gugiaite (Ca2BeSi2O7), (1 1 0) surface, Ca termination above 2 O, from the bulk band edges; r²SCAN; ionization potential 6.08 eV